Crystal & Symmetry & Case & Theory & Remark & Surface energy [J/m2] \\
\hline
BaPdNiGa(11$\bar{2}$0) surface & R3m & 6.4 Å film & MACE-MPA-0 (machine-learned potential) & - & 0.77 \\
Cs$_{4}$TeHI(100) surface & I4mm & 8.5 Å film & r²SCAN & - & 0.20 \\
YPdGa(001) surface & Pnma & 11.3 Å film & PET-MAD-S 1.6 (machine-learned potential) & - & 1.63 \\
Cs$_{2}$SrZn$_{2}$S$_{4}$(110) surface & C2/m & 11.8 Å film & HSE06 & doubtful: it includes the strain energy of another functional's geometry & 0.34 \\
Y4SiGeS2 & I-4m2 & (100) surface, 8.5 Å film & SG4 & doubtful: it includes the strain energy of another functional's geometry & 0.87 \\
MgSc$_{2}$Hf(10$\bar{1}$0) surface & R$\bar{3}$m & 3.7 Å film & HSE12 & doubtful: it includes the strain energy of another functional's geometry & 1.30 \\
Hf$_{2}$ZnN(11$\bar{2}$0) surface & R$\bar{3}$m & 9.6 Å film & GGA-PBEsol & - & 2.18 \\
YNi2Cu & R-3m & (11-20) surface, 4.0 Å film & PET-OMat-S (machine-learned potential) & - & 1.54 \\
Ti$_{2}$Ru$_{3}$Al(101) surface & P4/mmm & 8.6 Å film & r²SCAN & - & 3.04 \\
zinc monoxide (ZnO) & Pbca & (010) surface plane, 9.6 Å film & HSEsol & doubtful: it includes the strain energy of another functional's geometry & 0.89 \\
Ba8Pt3Pd2 & C2/m & (110) surface, 15.3 Å film & HSE06 & doubtful: it includes the strain energy of another functional's geometry & 0.40 \\
Rh3Cu & R-3m & (10-10) surface, 7.7 Å film & PET-OMAD-S (machine-learned potential) & - & 2.35 \\
arsenopyrite-type FeAsTe(110) surface & - & 8.2 Å film & WC & doubtful: it includes the strain energy of another functional's geometry & 1.70 \\
WPtNi & I4mm & (100) surface, 5.4 Å film & vdW-DF-cx & doubtful: it includes the strain energy of another functional's geometry & 3.10 \\
SrAuAs(11$\bar{2}$0) surface & P$\bar{6}$m2 & 8.9 Å film & PET-OMat-S (machine-learned potential) & - & 0.68 \\
Mn$_{2}$IrN(11$\bar{2}$0) surface & P$\bar{6}$m2 & 4.0 Å film & HSE06 & doubtful: it includes the strain energy of another functional's geometry & -0.25 \\